compound, space group, method, calculated band gap [eV]
Li₃Ni₄FeO₈, #2, DFT-HSE06, 1.59